We ran HSE06 hybrid DFT on a Mo dopant on a Si site in BaSiP₂O₈ (#12) (1 in 4) (remark: doubtful) and found that its theoretical largest Eg near the Fermi energy is 2.042 eV.

When the (111) facet of manganese diantimonide (MnSb₂) (#205) (3.7 Å film) is calculated with HSE06 hybrid DFT, the electron work function is 4.39 eV.